First-principles data

compound  space group  case  functional  minimum H-Al bond distance at the defect in the 80-site cell with one k-point [Å]  minimum F-Al bond distance at the defect in the 80-site cell with one k-point [Å]
α-aluminium oxide  R-3c, #167  (F(O)–H(i)) defect complex, charge -2, C1 symmetry  RPBE at r2SCAN's lattice  1.557  1.723